Formula; System; Functional; Shortest B–Mo bond length, q = +1 [Å]; Shortest B–Mo bond length, q = -1 [Å]
2H-MoSe2; B in an interstitial position (B_i); DD-RSH-CAM; 1.98; 2.12